DFT results

GaAlP2 [C2], Mg substituting for Al (site 2 of 4), 1 in 8
functional: GGA-PBEsol
remark: doubtful
net spin moment of the cell: 0.116 μB
largest spin moment on one atom: 0.024 μB

BiSbSeTe2, Sn substituting for Sb in a sheet, 1 in 7
functional: GGA-PBEsol
net spin moment of the cell: 0.966 μB
largest spin moment on one atom: 0.143 μB

KNaTiF6 [P312], neutral Cu interstitial, 27-atom cell
functional: r²SCAN
net spin moment of the cell: 1 μB
largest spin moment on one atom: 0.392 μB

RbKAg2Te2 [P-3m1], Mn substituting for Ag, 1 in 8
functional: r²SCAN
remark: doubtful: the moment doesn't fit the electron count, so bands are partly filled on this k-mesh
net spin moment of the cell: 4.222 μB
largest spin moment on one atom: 4.038 μB

ordered In1.5Al0.5Se3 [Cm], Sn on the In site (SnIn) (4-fold site), site fraction 1/12
functional: DFT-LDA
remark: doubtful
net spin moment of the cell: 0.325 μB
largest spin moment on one atom: 0.062 μB

nickel hydride Ni2H [P-3m1], neutral missing Ni atom (VNi), supercell size: 27 atoms
functional: r²SCAN+rVV10
remark: doubtful
net spin moment of the cell: 6.872 μB

HfVO4 [C2/m], Al substituting for V, 1 in 6
functional: r²SCAN+D3(BJ)
net spin moment of the cell: 4 μB
largest spin moment on one atom: 0.785 μB

indium gallium sulfide InGaS3 [P61], P on the S site (PS) (site 2 of 3), site fraction 1/18
functional: DFT-LDA
net spin moment of the cell: 1 μB
largest spin moment on one atom: 0.577 μB

Al6C3N2 [R-3m], Sn on the Al site (SnAl) (next to 1 C and 3 N), site fraction 1/24
functional: GGA-PBEsol
remark: doubtful
net spin moment of the cell: 0.152 μB
largest spin moment on one atom: 0.002 μB

AlIn6P5Sb2 [R3m], neutral missing Sb atom (VSb) (next to 1 Al and 3 In), supercell size: 42 atoms
functional: Hartree-Fock
remark: doubtful
net spin moment of the cell: 1 μB

barium magnesium iron oxide Ba3MgFe2O9 [P-3m1], neutral missing Ba atom (VBa) (site 2 of 2), supercell size: 30 atoms
functional: GAM
remark: doubtful
net spin moment of the cell: 0.183 μB
largest spin moment on one atom: 2.389 μB

magnesium tin oxide Mg6SnO8 [Fm-3m], Ag on the Mg site (AgMg), site fraction 1/24
functional: GGA-PBEsol
net spin moment of the cell: 1 μB
largest spin moment on one atom: 0.433 μB

Tl2Po [P3], Sb on the Po site (SbPo) (site 1 of 3), Sb doping level: 11.1%
functional: r²SCAN
remark: doubtful: the moment doesn't fit the electron count, so bands are partly filled on this k-mesh
net spin moment of the cell: 0.749 μB
largest spin moment on one atom: 0.107 μB

ordered Cs0.5Rb0.5Li2Sb [Pmm2], neutral native Rb interstitial (Rb(i)), supercell size: 32 atoms
functional: DFT-LDA
remark: doubtful
net spin moment of the cell: 0.008 μB
largest spin moment on one atom: 0.001 μB

wolframite-type VInO4, Ge on the In site (Ge(In)), site fraction 1/4
functional: r²SCAN
net spin moment of the cell: 1 μB
largest spin moment on one atom: 0.808 μB

ZrHf2S4Se2, Nb on the Zr site (NbZr) in a sheet, site fraction 1/4
functional: GGA-PBEsol
remark: doubtful
net spin moment of the cell: 0.499 μB
largest spin moment on one atom: 0.143 μB

francium sodium rhodium fluoride Fr2NaRhF6 [Fm-3m], O on the F site (OF), site fraction 1/18
functional: r²SCAN
net spin moment of the cell: 1 μB
largest spin moment on one atom: 0.486 μB

rhombohedral AlLaO3 [R-3c], Ru on the Al site (RuAl), Ru doping level: 25%
functional: r²SCAN
net spin moment of the cell: 1 μB
largest spin moment on one atom: 0.665 μB

ZnCuP2O7 [C2], N on the O site (NO) (site 1 of 4), site fraction 1/28
functional: GGA-PBEsol
remark: doubtful: the moment doesn't fit the electron count, so bands are partly filled on this k-mesh
net spin moment of the cell: 4.322 μB
largest spin moment on one atom: 0.649 μB

GaCoB2O6 [R-3], neutral missing B atom (VB), supercell size: 40 atoms
functional: N12
remark: doubtful: the moment doesn't fit the electron count, so bands are partly filled on this k-mesh
net spin moment of the cell: 6.346 μB
largest spin moment on one atom: 2.444 μB

iron oxide Fe2O3 [R-3c], F on the O site (FO), F doping level: 16.7%
functional: GGA-PBEsol
remark: doubtful: the cells may be in different spin or electronic states, so their differences needn't come from the stated change
net spin moment of the cell: 10.98 μB

MgCN2 [R-3m], Ga on the Mg site (GaMg), Ga doping level: 6.25%
functional: GGA-PBEsol
net spin moment of the cell: 1 μB
largest spin moment on one atom: 0.241 μB

chromium gallium fluoride CrGaF4 [C2/c], Ge on the Ga site (GeGa), site fraction 1/6
functional: r²SCAN
net spin moment of the cell: 19 μB
largest spin moment on one atom: 2.724 μB

iron titanium oxide Fe2TiO5 [C2/c], vanadium on the Ti site, site fraction 1/4
functional: r²SCAN
net spin moment of the cell: 1 μB
largest spin moment on one atom: 3.843 μB